PBEsol ΔSCF on r²SCAN+rVV10 geometries predicts that a C atom (in C4H12HfO4; bonded to 3 H and O; one of 4 alike) of reacted Hf(OMe)4 (turned into C4H12Cl2HfO4 (with Cl2 from the slab, on Si)) on Si(100)-(2×1), with one Cl on each dimer atom (coverage 0.85 per nm²) (remark: not checked against measurements; other products may be lower) has a C 1s binding energy shift relative to C bonded to 3 H and O in gas-phase Hf(OMe)4 of -0.27 eV. HSE06 ΔSCF on r²SCAN+rVV10 geometries predicts that a C atom (in C12H27HfO3; bonded to 3 H and C; one of 9 alike) of the adsorbed product of the step O-H* + Hf(OtBu)4 → O-Hf(OtBu)3* + tBuOH on hydroxylated (-111) surface of monoclinic HfO2 with 2.3 terminal and 2.3 bridging OH groups per nm² (areal coverage of 0.76 per square nanometer) (remark: not checked against measurements; the product may have lower forms) has a core-level C 1s binding-energy shift (relative to C bonded to 3 H and C in gaseous Hf(OtBu)4) of 0.18 eV. HSE06 ΔSCF on r²SCAN+rVV10 geometries predicts that a C atom (in C5HF6O2; bonded to O and 2 C; one of 2 alike) of reacted hexafluoroacetylacetone (enol) (split into C5HF6O2 (on Si) and H (on O)) on dried a-SiO2 with strained, exposed Si atoms and 1.4 free OH groups per nm² (areal coverage of 0.69 per square nanometer) (remark: not checked against measurements; one small patch, and a learned potential made the glass; the surface is metastable, as it has a lower form; other products may be lower) has a C 1s core-level shift (CLS) with respect to the C atom of the free Hhfac molecule that is bonded to O and 2 C and lies 1.31, 1.36 and 1.52 Å from its heavy neighbours of -0.40 eV. r²SCAN ΔSCF on r²SCAN+rVV10 geometries gives a C atom (in CO; bonded to O, and to Ir of the surface; one of 2 alike) of reacted CoCp(CO)2 (split into C5H5Co (on Ir) and 2 × CO (on Ir)) on bare Ir(111) (coverage 0.98 per nm²) (remark: not checked against measurements; other products may be lower) a C 1s CLS (ref. C bonded to O and Co in gaseous Co(C5H5)(CO)2, work function of the adsorbate-free surface added) of -1.07 eV, an initial-state part of the C 1s shift (relative to C bonded to O and Co in gaseous CoCp(CO)2, after adding the adsorbate-free surface's work function) of 1.58 eV and a final-state (screening) part of the C 1s shift (relative to C bonded to O and Co in gaseous CoCp(CO)2, after adding the adsorbate-free surface's work function) of -2.65 eV. PBEsol ΔSCF on r²SCAN+rVV10 geometries predicts that a C atom (bonded to O and Co, and to Co of the surface) of intact adsorbed CoCp(CO)2 on Si-terminated bare CoSi2(111) surface (outermost trilayer Si-Co-Si) (areal coverage of 0.91 per square nanometer) (remark: not checked against measurements; partly dissociated, with a bond stretched by over 18%) has a C 1s CLS (ref. C bonded to O and Co in gaseous Co(C5H5)(CO)2, work function of the adsorbate-free surface added) of -1.79 eV. RPBE ΔSCF on r²SCAN+rVV10 geometries gives a C atom (in C13H17HfO; bonded to 3 H and O) of reacted Hf(MeCp)2Me(OMe) (split into C13H17HfO (on Ru) and CH3 (on Ru)) on clean (0001) surface of ruthenium (areal coverage of 0.63 per square nanometer) (remark: not checked against measurements; other products may be lower) a core-level C 1s binding-energy shift (relative to C bonded to 3 H and O in gaseous Hf(MeCp)2Me(OMe), after adding the adsorbate-free surface's work function) of -0.63 eV. RPBE ΔSCF on r²SCAN+rVV10 geometries predicts that a C atom (bonded to 2 H and 2 C; C-C 1.52 Å) of intact adsorbed BuSH on Mo(110) surface with a 1/2 ML (2×1) oxygen overlayer in threefold sites (areal coverage of 0.89 per square nanometer) (remark: not checked against measurements; at best metastable, as a reacted form is lower; the hole is probably overscreened in this small cell) has a core-level C 1s binding-energy shift (relative to C bonded to 2 H and 2 C in gaseous BuSH, 1.52 and 1.53 Å from its heavy neighbours, after adding the adsorbate-free surface's work function) of -0.72 eV. HSE06 ΔSCF on r²SCAN+rVV10 geometries predicts that a C atom (in CH2O; bonded to 2 H and O, and to O of the surface) of reacted HCHO (turned into CH3O2 (with OH from the slab, on Al)) on amorphous Al2O3 with 7.2 OH groups/nm² (areal coverage of 0.90 per square nanometer) (remark: not checked against measurements; one small patch, and a learned potential made the glass; the surface is metastable, as it has a lower form; other products may be lower) has a C 1s XPS chemical shift vs. the C atom bonded to 2 H and O in the free HCHO molecule of -1.92 eV.